Simulation summary

| compound | symmetry | system | theory | remark | E_form [eV] |
|---|---|---|---|---|---|
| VMo2NbSe8 | P-6m2 | neutral Mo vacancy, 36-atom cell, from the pure elements | HSE06 hybrid DFT | doubtful: it includes the strain energy of another functional's geometry | 5.41 |
| Mg₂VIn₃S₈ | R3̄m, no. 166 | neutral native vanadium interstitial, 28-atom simulation cell, with respect to the elemental phases | r2SCAN meta-GGA | - | -0.16 |
| Ti₃CuZn₂ | P4/mmm, no. 123 | neutral titanium monovacancy (V_Ti) (next to 4 Cu, 4 Ti and 4 Zn), 24-atom simulation cell, with respect to the elemental phases | MACE-MPA-0 (machine-learned potential) | - | 1.95 |
| Hf₂Ti₄In₃ | C2/m, no. 12 | neutral hafnium-on-indium antisite (Hf_In) (next to 4 Hf, 2 In and 6 Ti), 27-atom simulation cell, with respect to the elemental phases | GGA-PBEsol | - | 0.78 |
| AgBSe2 | - | neutral Ag vacancy in a sheet, 32-atom cell, from the pure elements | HSE06 hybrid DFT | doubtful: it includes the strain energy of another functional's geometry | 1.20 |
| Bi2InO4F | C2/m | neutral O interstitial, 24-atom cell, from the pure elements | GGA-PBEsol | - | 1.80 |
| Sn₂Ge₃SeTe₄ | Cm, no. 8 | neutral germanium-on-tellurium antisite (Ge_Te) (site 4 of 4), 30-atom simulation cell, with respect to the elemental phases | HSE06 hybrid DFT | doubtful: it includes the strain energy of another functional's geometry | 1.82 |
| Sr₂Ag₄In₃Al | P4̄m2, no. 115 | neutral indium monovacancy (V_In) (4-fold site), 30-atom simulation cell, with respect to the elemental phases | r2SCAN+SOC | doubtful: it includes the strain energy of another functional's geometry | 1.19 |
| Nb₃V₂N₅ | P6̄m2, no. 187 | neutral niobium monovacancy (v_Nb) (site 1 of 2), 40-atom simulation cell, with respect to the elemental phases | optB88-vdW | doubtful: it includes the strain energy of another functional's geometry | 3.59 |
| YRhPt2 | P4/mmm | neutral Y interstitial, 32-atom cell, from the pure elements | r2SCAN+SOC | doubtful: it includes the strain energy of another functional's geometry | 1.93 |
| Zr2RuZn3 | R-3m | neutral Zr-on-Ru antisite, 24-atom cell, from the pure elements | r2SCAN meta-GGA | - | 1.12 |
| Cd₄Zn₄SSe₇ | P3m1, no. 156 | neutral fluorine interstitial (Fᵢ), 48-atom simulation cell, with respect to the elemental phases | HSE06 hybrid DFT | doubtful: it includes the strain energy of another functional's geometry | -1.14 |